First-principles data

We ran DD-PBE0 on HSE06 geometries on the complex formed by a substitutional hafnium impurity at the aluminum site and a substitutional gallium impurity at the aluminum site in sapphire (Al2O3) (charge 0, spin 1/2, about C3 symmetry, nucleus: Al with 6 O at 1.84 to 1.99 Å, 3.37 Å from the atom with the most spin, mean of 3 alike) (remark: this charge is never the stable one) and found that its ²⁷Al quadrupolar coupling constant is -3.07 MHz and its spin-up minus spin-down electron count in the atom's Voronoi cell is 0.001 electrons.

We ran DD-PBE0 on HSE06 geometries on a substitutional zinc impurity at the aluminum site in wurtzite AlN (P6_3mc, no. 186) (charge 0, spin 1/2, about C3v symmetry, nucleus: Al with 4 N at 1.89 to 1.90 Å, 4.91 Å from the atom with the most spin, mean of 3 alike) and found that its ²⁷Al quadrupolar coupling constant is 1.18 MHz and its spin-up minus spin-down electron count in the atom's Voronoi cell is 0.003 electrons.